First-principles data

We ran Boltzmann equation in PET-MAD, on a structure that the potential relaxed and DFT didn't on orthorhombic sodium indium selenide Na5InSe4 (Pbca, #61) (temperature: 300) and found that its mean width of the phonons, as a share of their frequency, at 300 K by the Boltzmann equation in a learned potential is 12.51 %.